Computed values

tetragonal Ga2Au7AgSb2 (I4/mmm), 121Sb Mössbauer spectrum | r²SCAN | δ(Sb) relative to InSb -2.46 mm/s | electric quadrupole interaction parameter eQV_zz for antimony 2.83 mm/s | principal component of the electric field gradient at the antimony site -6.45 ×10²¹ V/m² | electric field gradient asymmetry η at the antimony nucleus 0.00